La2CuZn4Al3 (space group P-4m2) was studied in DFT-r2SCAN, where its atomic volume equals 19.6 Å³ per atom.